{"compound": "LiMgVO4", "space_group": "Cmcm", "system": "at 300 K", "method": "r2SCAN", "lattice thermal conductivity along the a axis within a single 100 nm grain [W/mK]": 6.2, "b-axis κ_ph within one 100 nm crystallite [W/mK]": 5.7, "phonon thermal conductivity in the c direction inside one 100 nm grain [W/mK]": 6.7}
{"compound": "RhKRb2F6", "space_group": "Fm-3m", "method": "r2SCAN", "remark": "has imaginary modes; without LO-TO splitting", "highest-frequency Γ mode without LO–TO splitting [1/cm]": 560}
{"compound": "GaCdON", "space_group": "Pca2_1", "method": "r2SCAN", "square root of the per-axis mean-square displacement (MSD) of Cd at 298 K [Å]": 0.091, "square root of the per-axis mean-square displacement (MSD) of Ga at 298 K [Å]": 0.067, "square root of the per-axis mean-square displacement (MSD) of O at 298 K [Å]": 0.088, "square root of the per-axis mean-square displacement (MSD) of N at 298 K [Å]": 0.073}
{"compound": "NbCa5N5", "space_group": "Cm", "method": "r2SCAN", "largest linear electro-optic coefficient [pm/V]": 7.35, "largest EO figure of merit n³r [pm/V]": 113, "max. EO figure of merit n³r/ε_r (ε_r parallel to the field) [pm/V]": 7.52}